Calculated properties

w-aluminium nitride, (C_N + Ge_Al) complex, charge +1, spin 1/2, about Cs symmetry, nucleus: Al with 4 N at 1.88 to 1.93 Å, 4.81 Å from the atom with the most spin by HSE (remark: the isotropic part lacks core polarization) => principal ²⁷Al hyperfine coupling of smallest magnitude 1.68 MHz, intermediate-magnitude principal value of the ²⁷Al hyperfine tensor 1.86 MHz, principal ²⁷Al hyperfine coupling of largest magnitude 5.87 MHz
sapphire (aluminium oxide), (Cl_O + Cl_O) complex, charge +1, spin 1/2, about C1 symmetry, nucleus: Al with 3 O at 1.78 to 1.80 Å, part of the defect and with the most spin by HSE (remark: this charge is never the stable one; the isotropic part lacks core polarization) => principal ²⁷Al hyperfine coupling of smallest magnitude 1068 MHz, intermediate-magnitude principal value of the ²⁷Al hyperfine tensor 1068 MHz, principal ²⁷Al hyperfine coupling of largest magnitude 1187 MHz